r2SCAN predicts that MgZrTi2N (space group P4/mmm) has a mean imaginary dielectric constant ε₂ due to interband transitions at wavelengths of 800 to 2500 nm of 28.
r2SCAN predicts that BaAu2Ge2 (space group P4/nmm) has a real part of the dielectric function at 633 nm of -3.5 and a dielectric loss factor ε″ at 633 nm wavelength of 13.
r2SCAN+rVV10 gives monoclinic Ba2Cu2USe5 (space group C2/m) an E_VBM − E_VBM(opposite spin) of 0.30 eV and an onset of opposite-spin states above the bottom of the conduction band of 0.46 eV.
r2SCAN gives CaAg2 (space group P6/mmm) a perceptual lightness L* of 89, a CIELAB a* (+ red, − green) of -2, a b* coordinate in CIELAB colour space of 0.00 and a C* value in CIELAB color space of 2.